compound  space group  system  functional  result
Y2Ni2Te  P-6m2  -  DFT-PBEsol  length of lattice vector a 3.983 Å; c-axis length 7.810 Å; ρ 6.542 g/cm^3; ⟨d_NN⟩ 2.710 Å
NbCoSi  F-43m  +1.5% axial strain in the [111] direction  DFT (r2SCAN)  length of lattice vector a 5.609 Å; ρ 6.774 g/cm^3; ⟨d_NN⟩ 2.420 Å; minimum first-shell distance around Si 2.419 Å; distance from Si to its farthest first-shell neighbor 2.459 Å; mean lateral strain ε_lat -0.387 %
MgScCu2  Fm-3m  +2% biaxial strain in the (111) plane  DFT (r2SCAN)  length of lattice vector a 6.409 Å; ρ 4.956 g/cm^3; ⟨d_NN⟩ 2.711 Å; minimum first-shell distance around Cu 2.703 Å; distance from Cu to its farthest first-shell neighbor 2.799 Å; ε_zz (z normal to the (111) plane) -1.109 %
MnPtO3  R-3  -  DFT (r2SCAN)  length of lattice vector a 5.274 Å; c-axis length 14.12 Å; ρ 8.732 g/cm^3; ⟨d_NN⟩ 2.032 Å